Computed values

With DFT (PBE), we obtain for a (11-20)-oriented surface of InGaAsSb (space group R3m) (8.8 Å film) a surface formation energy of 0.43 J/m2.
With r2SCAN meta-GGA, we obtain for a (100)-oriented surface of MnP-type palladium monosilicide (13.9 Å film) a surface formation energy of 1.67 J/m2.
Calculations on a (110)-oriented surface of Rb3BrI2 (space group P4/mmm) (12.1 Å film) with PET-OMAD-S (machine-learned potential) yield a surface formation energy of 0.13 J/m2.
With PET-OMAD-S (machine-learned potential), we obtain for the (11-20) surface of ZrSiC2 (space group P3m1) (8.3 Å film) a surface formation energy of 1.17 J/m2.
Calculations on the (11-20) surface of CoNiCu (space group P3m1) (5.0 Å film) with PET-OMat-S (machine-learned potential) yield a surface formation energy of 2.17 J/m2.
With DFT (PBE), we obtain for a (010)-oriented surface of GaAl3PAs3 (space group Cm) (8.0 Å film) a surface formation energy of 0.70 J/m2.
Calculations on a (11-20)-oriented surface of CdPb (space group P-6m2) (6.8 Å film) with PW91 yield a surface formation energy of 0.31 J/m2.
With r2SCAN meta-GGA, we obtain for a (11-20)-oriented surface of KGdO2 (space group R-3m) (7.0 Å film) (remark: doubtful: it includes the strain energy of another functional's geometry) a surface formation energy of 1.12 J/m2.
Calculations on a (10-10)-oriented surface of zincite (zinc oxide) (5.7 Å film) with DFT (PBE) yield a surface formation energy of 0.77 J/m2.
With PET-OMAD-S+D3(BJ) (machine-learned potential), we obtain for a (010)-oriented surface of ScIn2AlN4 (space group Cm) (8.5 Å film) a surface formation energy of 1.93 J/m2.
Calculations on the (100) surface of BaAg2As2 (space group I4/mmm) (4.5 Å film) with DFT (PBE) (remark: doubtful: it includes the strain energy of another functional's geometry) yield a surface formation energy of 0.74 J/m2.
Calculations on a (001)-oriented surface of La2CdSnO6 (space group P2_1/c) (6.0 Å film) with DFT (PBE) (remark: doubtful: it includes the strain energy of another functional's geometry) yield a surface formation energy of 0.90 J/m2.
Calculations on a (11-20)-oriented surface of cobalt(II) selenide (space group P6_3/mmc) (8.9 Å film) with DFT (PBEsol) yield a surface formation energy of 0.64 J/m2.
With DFT (PBE), we obtain for a (100)-oriented surface of orthorhombic nickel monosilicide (space group Pnma) (10.2 Å film) a surface formation energy of 2.24 J/m2.
With DFT (PBE), we obtain for a (11-20)-oriented surface of titanium monosulfide (space group P-6m2) (8.0 Å film) (remark: doubtful: it includes the strain energy of another functional's geometry) a surface formation energy of 1.72 J/m2.
Calculations on a (100)-oriented surface of NaAlGe (space group P4/nmm) (8.3 Å film) with DFT (PBEsol) yield a surface formation energy of 0.64 J/m2.
With DFT (PBEsol), we obtain for a (10-10)-oriented surface of lithium hexafluoroaurate (space group R-3) (4.3 Å film) a surface formation energy of 0.50 J/m2.
With revPBE, we obtain for a (010)-oriented surface of TiNbAl4 (space group Amm2) (3.9 Å film) (remark: doubtful: it includes the strain energy of another functional's geometry) a surface formation energy of 1.94 J/m2.
With rigid-ion Morse (force field), we obtain for a (11-20)-oriented surface of wurtzite magnesium oxide (13.2 Å film) a surface formation energy of 1.28 J/m2. As measured, MgO (Fm-3m) has a mean surface energy of 1 J/m² (298 K, in vacuum).
Calculations on a (11-20)-oriented surface of K4HgP2 (space group R-3m) (11.2 Å film) with r2SCAN meta-GGA (remark: doubtful: it includes the strain energy of another functional's geometry) yield a surface formation energy of 0.33 J/m2.
With DFT (PBEsol), we obtain for a (100)-oriented surface of molybdenum diphosphide (space group Cmc2_1) (9.4 Å film) a surface formation energy of 2.56 J/m2.
With DFT (PBE), we obtain for a (11-20)-oriented surface of lead sulfide (space group P6_3mc) (6.2 Å film) (remark: doubtful: it includes the strain energy of another functional's geometry) a surface formation energy of 0.38 J/m2.
With DFT (PBEsol), we obtain for a (110)-oriented surface of LiIn (space group Pm-3m) (4.7 Å film) a surface formation energy of 0.51 J/m2.
With PET-OMat-S (machine-learned potential), we obtain for the (010) surface of TiRuO4 (space group Cmmm) (6.7 Å film) a surface formation energy of 0.45 J/m2.